Crystal & Symmetry & System & Theory & Remark & Result \\
\hline
Mn$_{2}$CrGeS$_{6}$ & R3, rhombohedral & +4.5% [0001] uniaxial strain & optB88-vdW & - & density of states within about 0.2 eV of the Fermi level 0.499 states/eV per atom; spin polarisation near the Fermi level -82.85 %; largest spin moment on one atom 2.547 μB \\
tin copper oxide SnCu$_{3}$O$_{4}$ & Pc, monoclinic & - & DFT-LDA & doubtful: it includes the strain energy of another functional's geometry & formation energy -0.9 eV/atom \\
lanthanum palladium arsenide La$_{2}$PdAs$_{2}$ & P6$_{3}$/mmc, hexagonal & at 1.5 gigapascals & WC & - & calculated band gap 0.0 eV \\
hafnium tantalum carbide Hf$_{4}$TaC$_{5}$ & I4/m, tetragonal & - & LDA (VWN) & - & calculated band gap 0.0 eV \\